Computed values

## YbPdGa2 (Cmcm, No. 63)
DFT-r2SCAN results
density of electronic states at εF: 0.91 per eV per atom

## NdRuSi (P4/nmm, No. 129)
DFT-r2SCAN results
interband imaginary permittivity ε″ at 0.5 eV: 50
interband imaginary permittivity ε″ at 0.75 eV: 22
interband imaginary permittivity ε″ at 1 eV: 19
interband imaginary permittivity ε″ at 1.25 eV: 18
interband imaginary permittivity ε″ at 1.5 eV: 14
interband imaginary permittivity ε″ at 2 eV: 14

## Sc4NiPd (F-43m, No. 216)
DFT-r2SCAN results
unscreened plasma frequency: 1.30 eV
Fermi velocity vF (rms): 0.95 ×10⁵ m/s
resistivity–mean free path product (ρλ): 32.7 ×10⁻¹⁶ Ω m²

## La4PNTe2 (P2/m, No. 10)
r2SCAN+rVV10 results
nearest-neighbour La–N distance: 2.71 Å
nearest-neighbour La–P distance: 2.92 Å
nearest-neighbour La–Te distance: 3.19 Å

## Pu(NO2)3 (R3m, No. 160)
r2SCAN+U results
magnetization M: 0.00 μ_B/atom

## C9H15N3O (P-1, No. 2)
r2SCAN+rVV10 results
ΔE(VB1–VB2): 0.03 eV

## Fe2Ni (C2/m, No. 12)
DFT-r2SCAN results
average volume of iron atoms by Bader partitioning: 11.2 Å³
average volume of nickel atoms by Bader partitioning: 12.0 Å³

## Ba2CuPoO6 (Fm-3m, No. 225)
DFT-r2SCAN results
D(EF) with spin-orbit interaction: 0.07 per eV per atom

## TiO2 (C2/m)
DFT-r2SCAN results
nearest-neighbour Ti–O distance: 1.95 Å

## V4NiGeC2 (P-6m2, No. 187)
DFT-r2SCAN results
nearest-neighbour V–C distance: 2.00 Å
nearest-neighbour V–Ni distance: 2.54 Å
nearest-neighbour V–Ge distance: 2.61 Å

## Ba3TiO5 (I4/mcm, No. 140)
r2SCAN + SOC results
VB spin splitting: 0.00 meV
valence-band spin-splitting coefficient α: 0.00 eV Å
magnitude of the conduction-band spin splitting: 0.00 meV
spin-splitting parameter α of the conduction band: 0.00 eV Å

## Ca3Ga2Ge2 (C2/m, No. 12)
DFT-r2SCAN results
principal EFG component Vzz at the Ga site: 1.36 ×10²¹ V/m²
Ga quadrupolar asymmetry parameter ηQ: 0.97
magnitude of e²qQ/h at the Ga site: 5.63 MHz
max. NQR freq. (Ga): 3.22 MHz
principal EFG component Vzz at the Ge site: 10.2 ×10²¹ V/m²
Ge quadrupolar asymmetry parameter ηQ: 0.33

## Ag3PuCl6 (R-3, No. 148)
r2SCAN+U results
nearest-neighbour Ag–Cl distance: 2.66 Å
nearest-neighbour Pu–Cl distance: 2.74 Å

## Ba3FeGe5O14 (C2, No. 5)
r2SCAN+U results
Fe magnetic moment: 3.50 μ_B

## Y2ScCu2 (P4/mbm, No. 127)
DFT-r2SCAN results
visible transmittance T_vis at a film thickness of 10 nm: 47 %
hyperbolic spectral bandwidth Δ(ħω): 0.00 eV
⟨ε2^inter⟩ (800–2500 nm): 45

## In3Zr3TiS8 (R-3m)
DFT-r2SCAN results
occupation n_5s per In atom: 1.7
centroid of the occupied In 5s PDOS (EF = 0): -4.38 eV
occupation n_5p per In atom: 1.0
occupation n_4d per Zr atom: 2.8
occupation n_3d per Ti atom: 2.7
centroid of the occupied Ti 3d PDOS (EF = 0): -2.86 eV

## NaTl2CuF8 (P-1, No. 2)
DFT-r2SCAN results
E_f: -2.08 eV/atom

## Pd4Pt2Cu3 (C2/m, No. 12)
DFT-r2SCAN results
E_f: -0.07 eV/atom

## CdCoTeO6 (P-31c)
r2SCAN+U results
ΔE to next VB (same spin): 0.00 eV

## La3Au2Ge2 (C2/m, No. 12)
DFT-r2SCAN results
V/N: 26.4 A^3/atom

## CH3NH3SnBr3 (Pm, No. 6)
r2SCAN+rVV10 shifted to the HSE06 gap results
long-wavelength refractive index: 2.29
ε∞: 5.22
real refractive index (589 nm): 2.56
static electronic birefringence: 0.212
double refraction for 589 nm light: 0.318
direct optical absorption onset E_onset at 1 μm⁻¹: 1.34 eV

## RbK2Au3P2 (R-3m)
r2SCAN+rVV10 results
average net Bader charge per Rb atom: 0.79 e
average net Bader charge per K atom: 0.78 e
average net Bader charge per Au atom: -0.36 e
average net Bader charge per P atom: -0.64 e

## La3Co2Ni4 (C2/m, No. 12)
DFT-r2SCAN results
average net Bader charge per La atom: 1.42 e
average net Bader charge per Co atom: -0.56 e
average net Bader charge per Ni atom: -0.78 e

## YGa4 (Imma, No. 74)
DFT-r2SCAN results
unscreened plasma frequency: 4.87 eV
Fermi velocity vF (rms): 7.15 ×10⁵ m/s
resistivity–mean free path product (ρλ): 16.1 ×10⁻¹⁶ Ω m²
min. plasma freq.: 4.27 eV
largest principal plasma frequency: 5.83 eV
best-axis ρλ: 12.1 ×10⁻¹⁶ Ω m²

## Fr3Ag2F6 (I4/mmm)
DFT-r2SCAN results
Ag-site μ_spin magnitude (incl. SOC): 0.17 μ_B

## Y8SnSb5 (I-4, No. 82)
r2SCAN+rVV10 results
ρλ along the worst axis: 45.5 ×10⁻¹⁶ Ω m²
degree of transport spin polarisation: 88 %

## Ni2Rh4GaAl (P4/mmm)
DFT-r2SCAN results
normalized volume derivative of the magnetic moment, (V/M)(dM/dV): 0.55
bulk modulus −V(∂P/∂V): 222 GPa

## SrMg6Si2 (P4/mmm)
DFT-r2SCAN results
average volume of strontium atoms by Bader partitioning: 19.9 Å³
average volume of magnesium atoms by Bader partitioning: 17.1 Å³
average volume of silicon atoms by Bader partitioning: 40.6 Å³

## Ag6SbF12 (R-3)
DFT-r2SCAN results
density of electronic states at εF: 0.35 per eV per atom

## RbKFeCl4 (P21, No. 4)
r2SCAN+U+rVV10 results
occupation n_4p per Rb atom: 6.0
occupied Rb 4p band centre relative to the VBM: -9.88 eV
occupation n_3p per K atom: 6.0
occupied K 3p band centre relative to the VBM: -12.58 eV
occupation n_3d per Fe atom: 6.2
occupied Fe 3d band centre relative to the VBM: -3.65 eV

## Ca2Au3Sn (Pmm2, No. 25)
DFT-r2SCAN results
second-order elastic constant C44: 13.9 GPa
second-order elastic constant C55: 24.9 GPa
second-order elastic constant C66: 23.0 GPa

## La2TaNbN5 (Cmc21, No. 36)
DFT-r2SCAN results
free-carrier plasma energy without interband screening: 1.88 eV
smallest principal Drude plasma energy ħω_p: 1.45 eV
energy of the lowest-lying plasmon: 13.52 eV
fraction of incident sunlight absorbed by an opaque specimen: 69 %
visible transmittance T_vis at a film thickness of 10 nm: 65 %
hyperbolic spectral bandwidth Δ(ħω): 0.13 eV